formula; space group; system; theory; result
Cd11 H1 Li18 S39 Sb1 Sn9; P1, #1; neutral V_Cd; r2SCAN; change in net magnetic moment per vacancy 0.00 Bohr magnetons
Al2 C35 O1 Si34; Amm2, #38; -; HSEsol; V/N 10.2 Å^3/atom
Hf1 Ni2 Zr2; C2/m, #12; (20-3) slab, no spin; r2SCAN; vacuum work function 3.31 eV
Ba2 F3 I1; P4/nmm, #129; -; r2SCAN; ε_elec from r2SCAN 2.91
H2 O2 Zn3; P-4m2, #115; neutral V_Zn; r2SCAN; change in net magnetic moment per vacancy 0.00 Bohr magnetons
Ba1 Bi2 Te4; Pnma, #62; -; r²SCAN+rVV10; magnetic moment per atom 0.00 μB per atom
V4SiC3; P63/mmc; (10-10) surface; r2SCAN; r2SCAN molecular adsorption energy of H₂O -0.74 eV
Lu1 O2 Tl1; R-3m, #166; -; r²SCAN+rVV10; magnetic moment per atom 0.00 μB per atom
Mg3Co2; P4132; (310) surface; r2SCAN; surface formation energy 1.15 J m-2
PbH6C2P2O6; P63; -; HSE06; computed minimum direct band gap 4.46 eV
Al1 Bi7 O28 Si8; P1, #1; -; B3LYP; formation energy from the elements -2.29 eV per atom
N19 Ti13 W4; P-3m1, #164; -; r2SCAN; V/N 10.1 Å^3/atom